When the (10-12) face of CaCe<sub>2</sub>P<sub>3</sub> in P-3m1 is calculated with r2SCAN (remark: on (10−12), N next to Ce, H to P), the r2SCAN final-state (FS) energy of NH<sub>3</sub> split into neighbouring adsorbates is 0.06 eV.
We ran r2SCAN on the (112) face of Y<sub>2</sub>Zn<sub>7</sub>Al in P-4m2 (remark: on (112), next to Y and Zn) and found that its r2SCAN final-state (FS) energy of NH<sub>3</sub> split into neighbouring adsorbates is -1.51 eV.
We ran r2SCAN on the (110) surface of Co2TiGe in Fm-3m (remark: on (110), next to Co and Ti) and found that its r2SCAN final-state (FS) energy of NH<sub>3</sub> split into neighbouring adsorbates is -2.08 eV.
We ran r2SCAN on the (10-110) face of Ti<sub>5</sub>CN<sub>4</sub> in R-3m (remark: on (1 0 −1 10), N next to Ti, H to N) and found that its r2SCAN final-state (FS) energy of NH<sub>3</sub> split into neighbouring adsorbates is 0.16 eV.
When the (102) surface of MnCuAl2 in P4/mmm is calculated with r2SCAN (remark: on (102), N next to Al and Cu, H to Al and Mn), the r2SCAN final-state (FS) energy of NH<sub>3</sub> split into neighbouring adsorbates is -0.77 eV.
When the (103) surface of ScZr2N3 in Immm is calculated with r2SCAN (remark: on (103), N next to Zr, H to N), the r2SCAN final-state (FS) energy of NH<sub>3</sub> split into neighbouring adsorbates is -0.30 eV.
When the (010) face of Ba<sub>4</sub>AlSi<sub>3</sub> in Pmm2 is calculated with r2SCAN (remark: on the BaSi side of (010), N next to Ba, H to Si), the r2SCAN final-state (FS) energy of NH<sub>3</sub> split into neighbouring adsorbates is -1.65 eV.
We ran r2SCAN on the (100) surface of LiYSc2Te4 in I4/mmm (remark: on (100), N next to Sc, H to Li and Sc) and found that its r2SCAN final-state (FS) energy of NH<sub>3</sub> split into neighbouring adsorbates is -0.09 eV.
We ran r2SCAN on the (110) face of full-Heusler Co<sub>2</sub>FeGe (remark: on (110), next to Co and Fe) and found that its r2SCAN final-state (FS) energy of NH<sub>3</sub> split into neighbouring adsorbates is -0.74 eV.
When the (0001) face of MgTi<sub>3</sub>Co<sub>4</sub> in R-3m is calculated with r2SCAN (remark: on the Co side of (0001), next to Co and Ti), the r2SCAN final-state (FS) energy of NH<sub>3</sub> split into neighbouring adsorbates is -2.32 eV.
We ran r2SCAN on the (110) surface of ZnMo2O4 in Ima2 (remark: on (110), N next to Mo, H to O) and found that its r2SCAN final-state (FS) energy of NH<sub>3</sub> split into neighbouring adsorbates is -1.11 eV.
When the (001) face of KBa<sub>2</sub>O in Cmme is calculated with r2SCAN (remark: on (001), N next to Ba, H to Ba and K), the r2SCAN final-state (FS) energy of NH<sub>3</sub> split into neighbouring adsorbates is -1.54 eV.
We ran r2SCAN on the (10-11) face of Zr<sub>2</sub>TaFe<sub>8</sub>Al in R3m (remark: on the Fe3Al side of (10−11), N next to Fe and Zr, H to Al, Fe and Zr) and found that its r2SCAN final-state (FS) energy of NH<sub>3</sub> split into neighbouring adsorbates is -1.79 eV.
We ran r2SCAN on the (10-11) face of C40 titanium disilicide in P6<sub>2</sub>22 (remark: on (10−11), N next to Si and Ti, H to Si) and found that its r2SCAN final-state (FS) energy of NH<sub>3</sub> split into neighbouring adsorbates is -0.71 eV.
We ran r2SCAN on the (0001) face of Li<sub>3</sub>Ca<sub>2</sub> in R-3m (remark: on (0001), next to Ca and Li) and found that its r2SCAN final-state (FS) energy of NH<sub>3</sub> split into neighbouring adsorbates is -2.12 eV.
We ran r2SCAN on the (110) face of Mg<sub>2</sub>MnGa<sub>3</sub> in Cmcm (remark: on (110), next to Mg and Mn) and found that its r2SCAN final-state (FS) energy of NH<sub>3</sub> split into neighbouring adsorbates is -0.45 eV.